DFT results

Task: estimate the r²SCAN result for a neutral germanium vacancy defect in Nd2GeO5 in P21/c, #14 (Ge-rich chemical potentials).
Answer: change of net moment without 4f moments 0.0 μB